| Compound | Space group | Case | Method | Remark | Result |
|---|---|---|---|---|---|
| bare W(110) surface relative to amorphous SiO₂ with 4.1 OH nm⁻² | - | initial uptake of (cyclopentadienyl)tris(dimethylamido)hafnium after the inhibitor isopropanol (100 Pa; a full layer wherever it stays), precursor at 10 Pa | transition-state theory on r2SCAN+rVV10 (no better than guessing on published processes) | this method missed its lab check on sticking probabilities; first steps on ideal surfaces, not a film's selectivity; one patch of a glass that a learned potential made; the slab has a lower form; this approach missed its lab check on selectivity; uptake on SiO2 is rough; uptake on W(110) is rough | log10 of the uptake rate on W(110) over that on SiO2 (150 °C) -21.5; log10 of the uptake rate on W(110) over that on SiO2 (250 °C) -19.5; log10 of the uptake rate on W(110) over that on SiO2 (350 °C) -18.1 |
| low-density amorphous InGaZnO₄ (4.75 g/cm³) | - | O atom (of a hydroxyl; neighbours Zn at 2.09 Å (which has 4 O), Zn at 2.11 Å (4 O), In at 2.26 Å (6 O); H at 0.975 Å; 0.98 Å from the defect) at interstitial H (charge +1; as a hydroxyl; nearest metals Zn at 2.4 Å, In at 2.5 Å, Zn at 2.6 Å, Ga at 3.3 Å and Ga at 3.7 Å) | r2SCAN with a full core hole | such values missed their lab check; a learned potential made the glass | shift of the onset of the O K-edge absorption (relative to the same atom without the defect) 2.20 eV; shift of the centroid of the O K-edge absorption (relative to the same atom without the defect) 0.61 eV |
| formation of cyclo[CH(Si)CHCHCHCH]* and H* from cyclo[CH(SiH)CHCHCHCH]* on the CoSi(100) facet with Co/Si termination | - | - | optB88-vdW//rev-vdW-DF2 | not checked against measurements | reaction energy (each species adsorbed separately) 0.27 eV |
| bare Cu(111) surface relative to amorphous SiO₂ with 4.1 OH nm⁻² | - | initial uptake of bis(cyclopentadienyl)dimethylhafnium after the inhibitor bis(dimethylamino)dimethylsilane (100 Pa; a layer with a one-molecule gap in each cell wherever it stays), precursor at 10 Pa | transition-state theory on rev-vdW-DF2//r2SCAN+rVV10 (no better than guessing on published processes) | this method missed its lab check on sticking probabilities; first steps on ideal surfaces, not a film's selectivity; one patch of a glass that a learned potential made; the limits are for a further step that takes 1 s or no time; the slab has a lower form; this approach missed its lab check on selectivity; uptake on Cu(111) may be too high; uptake on SiO2 is rough | lower limit of log10 of the uptake rate on Cu(111) over that on SiO2 (150 °C) -5.6; lower limit of log10 of the uptake rate on Cu(111) over that on SiO2 (250 °C) -4.8; upper limit of log10 of the uptake rate on Cu(111) over that on SiO2 (150 °C) 0.0; upper limit of log10 of the uptake rate on Cu(111) over that on SiO2 (250 °C) -0.1 |
| wurtzite GaN with Y on 8.33% of the cation sites | - | (0001) film at +3% biaxial strain, one quasi-random Ga44Y4N48 cell, lowest unconstrained path found for polarization reversal in 48 formula units | r2SCAN | not checked against measurements | switching barrier 82.8 meV per formula unit |
| formation of SiH₂I and SiH₃I from SiH₂I₂ and SiH₃ via gas-phase abstraction | - | - | r2SCAN-D4//ωB97X-D3(BJ) | - | reaction enthalpy at 298 K -8.5 kJ/mol |
| cubic gallium arsenide | - | strontium substitutional on gallium (Sr_Ga), charge -1, Sr relaxed off the site, no free-carrier scattering, 1e20 defects/cm³ | HSE06 (partly with r2SCAN force constants) + T-matrix and Boltzmann transport | the same calculation in r2SCAN missed its lab check on dopants that give free carriers; the defect's scattering is probably a little low; from a small supercell, whose images affect the defect strongly | lattice thermal conductivity at 300 K (with only the defect's force-constant change) 18.1 W/(m K) |
| gas-phase reaction BiEt3 + H2O → BiEt2(OH) + C2H6 | - | - | transition-state theory on ωB97M(2)//PBE0-D3(BJ) | not checked against measurements; the barrier from the reactants' complex may be much higher | log10 of the rate per molecule in s⁻¹ under 100 Pa of the co-reactant (200 °C) -15.5; log10 of the rate per molecule in s⁻¹ under 100 Pa of the co-reactant (300 °C) -12.2; log10 of the rate per molecule in s⁻¹ under 100 Pa of the co-reactant (400 °C) -9.9 |
| the product complex of the gas-phase protolysis IrCp(CO)2 + HI → IrI(CO)2 + CpH | - | singlet | PW6B95-D3(BJ)//ωB97X-D3(BJ) | not checked against measurements | enthalpy at 298 K relative to the separated reactants -49.0 kJ/mol |
| bare TiN(100) | - | ordered monolayer of the thiol C11H24S (R-SH → RS* + ½ H2, R = undecyl), 3.2 molecules per nm², 2 per cell | BEEF-vdW on rev-vdW-DF2 geometries | not checked against measurements | reaction energy per molecule (from the uncoated surface and the gas, negative if favourable) -1.60 eV; work function of the uncoated surface 3.14 eV |
| O-deficient t-Hf₀.₅Zr₀.₅O₂ (P42/nmc) with 6.25% of O sites vacant and uncompensated | - | stress-free, one quasi-random Hf16Zr16O60 cell | LDA | not checked against measurements | mean optical permittivity 6.79 |
| α-cristobalite SiO2(101) with 4.9 single silanols per nm² | - | band of the rock of CH3 bonded to O (6 modes per cell) at the reacting site after the step O-H* + Hf(OMe)4 → O-Hf(OMe)3* + MeOH, 1.6 nm² cell | PBEsol | not checked against measurements; the product may have lower forms; rough, from few k-points | infrared intensity (per cell, summed over both in-plane directions) 110 km/mol |
| neutral complex [Ru(C₄H₃O₆)(H₂O)₃] in water | - | octahedral, doublet, ligand bound by 1 alcohol O and 2 carboxyl O, protonated at alcohol O; ligand, in any protonation state: L-tartrate | ωB97M-V/SMD//B3LYP-D4 with no outer waters | - | HOMO energy -8.967 eV; LUMO energy (may be a diffuse state) -0.481 eV; continuum solvation energy -303.0 kJ/mol; dipole moment 25.60 D |
| gas-phase reaction MoOBr3 + SiH4 → Mo(O)HBr2 + SiH3Br | - | - | PBE0-D3(BJ) | - | magnitude of the transition state's imaginary frequency 256 cm-1; Si-H distance in the transition state (breaking bond) 1.719 Å; Mo-Br distance in the transition state (breaking bond) 2.561 Å; Mo-H distance in the transition state (forming bond) 1.779 Å; Br-Si distance in the transition state (forming bond) 2.546 Å |
| the reaction CCHCH(O)CCC* → CCCCHO* + CHC* on Mo(110) | - | - | harmonic transition-state theory on r2SCAN+rVV10//rev-vdW-DF2 | the same calculation in rev-vdW-DF2 missed its lab check on barriers | log10 of the forward rate constant in s⁻¹ (200 °C) 9.7; log10 of the forward rate constant in s⁻¹ (300 °C) 10.3; log10 of the forward rate constant in s⁻¹ (400 °C) 10.8; log10 of the backward rate constant in s⁻¹ (300 °C, per site at unit coverages) -0.3 |
| O interstitial in amorphous In-Ga-O (In:Ga = 3:1) | - | at a site where it rests at charge 0 as a peroxide ion, with O bonded to Ga at 2.04 Å, In at 2.14 Å, and O bonded to In at 2.16 Å, In at 2.32 Å, In at 2.40 Å | r2SCAN | a learned potential made the glass; not checked against measurements, and a related check on crystals missed; a single hole may be bound too weakly; one site in one model | effective correlation energy U -0.72 eV |
| outward migration of carbon at Rh(111) | - | 1.8 C atoms/nm², from its most stable site 2.15 to 4.3 Å deep to that up to 2.15 Å deep | r2SCAN+rVV10 on rescaled rev-vdW-DF2 geometries | the slab may have a lower magnetic state | overall barrier (without zero-point energy) 2.20 eV |
| monoclinic hafnia | P2₁/c | interstitial tantalum (Taᵢ), net spin 1 μB at charge +2 and 0 μB at charge +1 | HSE06 | such values missed their lab check | relaxation energy (charge +2, from the geometry of charge +1) 0.77 eV; Huang Rhys factor (charge +2, from the geometry of charge +1) 22; effective phonon energy (charge +2, along the +2/+1 configuration coordinate) 26 meV; relaxation energy (charge +1, from the geometry of charge +2) 0.73 eV; Huang Rhys factor (charge +1, from the geometry of charge +2) 21; effective phonon energy (charge +1, along the +2/+1 configuration coordinate) 25 meV |
| CoSi₂ (cobalt disilicide) | - | (3 3 1) face, fluorite structure, unreconstructed, terrace ending in a whole Si-Co-Si layer, vicinal to (111), lowest-energy edge termination in PBEsol at midway chemical potentials, whose least coordinated atom is Co with 6 neighbours, stoichiometric | LDA on rescaled PBEsol geometries | not checked against measurements | work function 5.1 eV |
| ZrSi | Cmcm | Zr-Si divacancy | r2SCAN | this method missed its lab check on diffusion in compounds | migration barrier (along a) 2.06 eV; activation energy of diffusion, formation plus migration (along a, stoichiometric crystal at 300 °C) 5.95 eV; migration barrier (along c) 2.06 eV; activation energy of diffusion, formation plus migration (along c, stoichiometric crystal at 300 °C) 5.95 eV |
| clean Si(001)-2x1, Sb top layer | - | neutral As atom on Si's site, 2.36 nm² cell | r2SCAN+rVV10 | this method missed its lab check | segregation energy from the ninth atomic layer to the second atomic layer (negative if favourable) -0.04 eV; segregation energy from the ninth atomic layer to the third atomic layer (between the dimer rows) (negative if favourable) 0.13 eV; segregation energy from the ninth atomic layer to the fourth atomic layer (between the dimer rows) (negative if favourable) 0.08 eV; segregation energy from the ninth atomic layer to the fourth atomic layer (under a dimer row) (negative if favourable) 0.00 eV; segregation energy from the ninth atomic layer to the sixth atomic layer (negative if favourable) -0.01 eV |
| F on O's site in amorphous In-Zn oxide (In:Zn = 5:1) | - | Fermi level at the conduction band minimum, against ½F2 and ½O2 | HISS | a learned potential made the glass; not checked against measurements; some sites trap no further electrons | standard deviation over sites of the formation energy (charge +1) 0.27 eV |
| the gas-phase reaction Ag(iPr-fmd) → Ag + iPr-fmd | - | iPr-fmd: N,N'-diisopropylformamidinato | a collision-limit estimate on r2SCAN-D4//PBE0-D3(BJ) | not checked against measurements | log10 of an upper bound on the high-pressure rate constant in s⁻¹ (200 °C) -3.7; log10 of an upper bound on the high-pressure rate constant in s⁻¹ (300 °C) 0.0; log10 of an upper bound on the high-pressure rate constant in s⁻¹ (400 °C) 2.6 |
| Ir_2 cluster on 1L-WS₂ | - | lowest flat-lying form | r2SCAN+rVV10 | the flat form isn't level | shortest Ir-Ir distance within the cluster 2.47 Å; shortest distance to a surface S atom 2.14 Å; net Bader charge on the cluster 0.06 e; net Hirshfeld spin moment on the cluster 1.5 μB; adhesion energy against the free cluster frozen in this shape (positive if bound) 2.89 eV |
| the gas-phase dissociative electron attachment e⁻ + Ta(NtBu)(OH)3 → Ta(OH)3 + NtBu⁻ | - | - | r2SCAN-D4//ωB97X-D3(BJ) | not checked against measurements | thermochemical threshold energy at 0 K 5.67 eV |
| gas-phase dissociative electron attachment e⁻ + YCl2(OMe) → YCl(OMe)⁻ + Cl | - | - | CCSD(T)//ωB97X-D3(BJ) | not checked against measurements | thermochemical threshold energy at 0 K 4.03 eV |
| C interstitial at the asymmetric 86° (8 9̄ 1 5)/(4 3̄ 1̄ 1̄5) grain boundary in hcp Ru | - | site ranked 44 of 84 from the most stable by a learned potential, 0.97 solute atoms per nm² | r2SCAN | not checked against measurements | segregation energy from its most stable site in bulk Ru (negative if bound) -0.68 eV |
| NiCp(NO) adsorbed on Ni/Si-terminated NiSi(010) (axes b < a < c) | - | - | RPBE//rev-vdW-DF2 | the same calculation in rev-vdW-DF2 missed its lab check | adsorption energy (negative if bound) -1.33 eV; formation energy (against Ni(s), CH4(g), NH3(g), H2O(g) and H2(g)) 8.27 eV |
| polar Pca2₁ phase of ZrO₂ with 6.25 cat.% Mg and compensating vacancies on 3.12% of O sites | - | (001) film at +2% biaxial strain, one quasi-random Zr30Mg2O62 cell | PBEsol | not checked against measurements | lattice constant a 5.332 Å; lattice constant b 5.157 Å; lattice constant c 5.026 Å |
| the reaction MoO(NH)* → Mo(NH)* + O* on Mo/N-terminated β-Mo2N(001) | - | - | rev-vdW-DF2 | the saddle has no imaginary mode on a rigid slab | Mo-O distance in the transition state (breaking bond) 2.62 Å; net Bader charge on the adsorbate in the transition state -1.25 e; zero-point correction to the forward barrier -0.04 eV |
| LuPt | Pnma | r2SCAN structure, axes b < c < a | r2SCAN+SOC + Boltzmann transport with a constant relaxation time | the same calculation in r2SCAN missed its lab check on Hall coefficients for a constant mean free path; a component's sign depends on the scattering that is assumed | ordinary weak-field Hall coefficient at 295 K (negative if electron-like) (field along a) 0.547 ×10⁻¹⁰ m³/C; ordinary weak-field Hall coefficient at 295 K (negative if electron-like) (field along b) -0.592 ×10⁻¹⁰ m³/C; ordinary weak-field Hall coefficient at 295 K (negative if electron-like) (field along c) 1.85 ×10⁻¹⁰ m³/C; ordinary weak-field Hall coefficient at 295 K (negative if electron-like) (averaged over directions) 0.603 ×10⁻¹⁰ m³/C |
| 25 cation% Zr-substituted m-phase HfO₂ (P21/c) with sequential dopant filling of contiguous cation layers stacked along the a direction of the polar phase | - | stress-free, Hf24Zr8O64 cell | r2SCAN+rVV10 | not checked against measurements | Hill bulk modulus 186 GPa; Hill shear modulus 102 GPa |